First-principles data

- interstitial Si near the interface of HfO2/SiO2 on Si(001), 2.5 Å into the amorphous HfO2 from interface 2, the first interface of SiO2 with HfO2, bonded to 1 Hf + 3 O at charge +2, bonded to 1 Hf + 3 O at charge 0: HSE06 hybrid DFT (remark: one site in one model; one charge is only metastable; the glass itself may hold the carrier; includes a wider rearrangement of the stack; not converged with the cell's size; this method missed its lab check) +2/+1 trap level above the silicon valence band edge 1.63 eV, E_C − E_t (+2/+1, Si) -0.50 eV, E(+2/+1) − E_V, with E_V of amorphous SiO2 5.13 eV, trap depth below the conduction band of amorphous SiO2, +2/+1 transition 2.34 eV, E(+2/+1) − E_V, with E_V of amorphous HfO2 4.82 eV, trap depth below the conduction band of amorphous HfO2, +2/+1 transition 0.74 eV
- added nitrogen atom in amorphous Ta75Si25, in one cell, at the highest saddle of the easiest endless path, with nearby atoms Ta 1.96, Ta 1.97, Ta 2.05, Ta 2.08 Å away: r2SCAN meta-GGA (remark: a learned potential made the glass) N net atomic charge (Bader partitioning) -1.62 e, approximate partial molar volume of nitrogen (per atom) 9.7 Å³, largest shift in a host atom's position (one tantalum atom) 0.38 Å
- non-crystalline La2O3, reaction La-O + NH3 → La-NH2 + H-O of one molecule with one La-O bond, at one 3.6 Å bond picked for a low transition state and for a low product, with the attacked La bonded to 6 O, and the leaving O to 4 La at angles of 75°, 89°, 133° and 148° to the bond: r²SCAN+rVV10 (remark: a learned potential made the glass; other bonds change too; the molecule falls apart with no barrier; the attacked bond doesn't fully break; counted from a lower form of the glass) ZPVE contribution to the reaction energy ΔE_r (w.r.t. the gas-phase reactant and guest-free glass) 0.08 eV
- cleavage of the W–O bond by H3PO4 in water for the WO2(OH)-OWO2OH cluster model of WO3, with 3 extra explicit water molecules and 1 M etchant, route where the new group first attaches to the metal: ωB97M-V/SMD//B3LYP-D4 (remark: this method missed its lab check; includes the metal's uptake of water; the metal may hold too few waters; forms with a further bridge, which can be much lower, were left out) Gibbs free energy of the intermediate (bond intact, new non-water ligand on the metal) relative to the separated reactants at 25 °C -50.9 kJ mol⁻¹, Gibbs free energy of TS2 (W–O bond cleavage) relative to the separated reactants at 25 °C -0.8 kJ mol⁻¹, Gibbs free energy of the product complex relative to the separated reactants at 25 °C -21.8 kJ mol⁻¹
- bilayer of H-MoSeTe (Te-Mo-Se from the bottom) on H-MoSeTe (Se-Mo-Te from the bottom) in AbA BcB stacking, stacking listed bottom to top, anions in uppercase: rev-vdW-DF2 (remark: not checked against measurements) Δφ (electrostatic potential in vacuum, above minus below) -33.1 mV, interlayer shear mode of rigid layers 15.7 cm^-1, layer-breathing phonon frequency with the layers treated as rigid 25.7 cm^-1, valence band splitting at the K point (top two bands) 47 meV, interlayer electrostatic potential difference (top minus bottom, averaged over each layer's atoms) -29.0 mV
- substitutionally Mo-doped MgZnO2 (Pmc21), Mo_Zn on 3.12% of the Zn sites, 6.6×10²⁰ cm⁻³, ordered alloy, periodic array of neutral dopants, at the undoped r2SCAN lattice, site symmetry 1, no spin-orbit coupling: LAK on r²SCAN geometries (remark: not checked against measurements; another form is close in energy, and other methods may prefer it) Fermi level relative to the conduction band minimum in the rigid-band model of the undoped host with the same number of electrons 0.740 eV, Fermi-level DOS of the undoped crystal in the rigid-band approximation (RBA) at the same electron density n 1.6e+21 per eV per cm³
- reaction H2* + Cl* → HCl* + H* on Si-terminated TaSi2(10-12) precovered with 9.2 Cl per nm², 1.53 nm² surface supercell: RPBE//rev-vdW-DF2 (remark: the layer has a lower arrangement that the search missed; the surface itself rearranges; may include a further rebuilding of the surface; the layer is metastable) ΔE_a,app (covered − clean), with gas-phase reference states 1.81 eV
- bulk Ga2O3 (C2/m), etch reaction 1/2 Ga2O3(s) + 3 HCl(g) + en(g) → GaCl3(en)(g) + 1.5 H2O(g) (en = ethylenediamine): RPBE//r²SCAN+rVV10 (remark: only r2SCAN+rVV10 has a lab check's verdict) net reaction energy per atom removed -2.00 eV
- C on 1L 1T-ZrS2 (one adsorbed atom): r²SCAN+rVV10 (remark: this method missed its lab check on barriers; the adatom is metastable, as it's lower once it enters or rearranges the surface; it may sink or react before it hops; a lower route may have been missed) lowest-barrier direction's hop activation energy 1.387 eV
- VN (P-6m2), Ir migration by the vacancy mechanism, on N's site, paired with a vacancy of N: PBEsol on r²SCAN geometries (remark: the same calculation in r2SCAN missed its lab check; may not be converged with the cell's size; an upper bound) extrinsic diffusion activation energy (fixed vacancy concentration) 2.28 eV
- CH2CCC* → CH2C* + C2* on Co/Si-terminated CoSi2(110): harmonic transition-state theory on rev-vdW-DF2 (remark: this method missed its lab check on barriers; the barrier may be too low, as DFT didn't follow the whole path) log₁₀ of the forward rate constant k_f (s⁻¹) at 200 °C -3.9, log₁₀ of the forward rate constant k_f (s⁻¹) at 300 °C -0.9, log₁₀ of the forward rate constant k_f (s⁻¹) at 400 °C 1.3, lg(k_rev/s⁻¹) at 300 °C, site-normalised, unit coverages 5.9
- cubic diamond (C), Ge–N defect pair (Ge_C–N_C), charge state 0, Cs symmetry: r2SCAN meta-GGA mean separation of the defect's nitrogen atom from 2 neighbouring carbon atoms 1.426 Å, net μ_spin 1 Bohr magnetons
- NiSi (Pnma), As-H pair (As on Si's site and interstitial H), MnP type structure, 96-site supercell, 2.61 Å apart, sharing 2 host neighbours, H beside 3 Ni and 2 Si: PBEsol on rescaled r²SCAN geometries (remark: not checked against measurements) binding energy E_b (positive values indicate an attractive interaction) -0.049 eV
- argutite (GeO2), Au dopant on a Ge site (Au_Ge), global-minimum configuration found for each charge state: r2SCAN meta-GGA (remark: not checked against measurements) relaxation volume (charge state +1, electron reservoir at the VBM) 6.1 Å³, relaxation volume in charge state +1 with the Fermi level at the conduction band minimum 14.3 Å³, strain derivative of the defect formation energy, dE_f/dε, for biaxial tension in the (001) plane, q = +1, E_F at the VBM -69 meV/%, first derivative of the defect formation energy with respect to tensile strain, [100] uniaxial stress, q = +1, Fermi level pinned at the top of the valence band -18 meV/%
- one Cs atom on a free-standing 1H-WSe2 sheet with an O impurity on one Se site of the upper surface, as adsorbed, incident from above: r²SCAN+rVV10 Bader partial charge of cesium 0.89 e, minimum Cs–O distance 2.79 Å, minimum Cs–Se distance 3.82 Å, minimum Cs–W distance 4.21 Å
- adsorbate-free W(110), band of the antisymmetric N-C stretch of CH3 bonded to N (mixed with the rock of CH3 bonded to N; the lower in wavenumber of 2 such; one mode per cell) at the reacting site after the step SiMe3(NMe2) → SiMe3* + NMe2*, 1.1 nm² supercell: rev-vdW-DF2 (remark: such values missed their lab check in r2SCAN+rVV10; the product may have lower forms) harmonic vibrational wavenumber ν̃ 987 cm^-1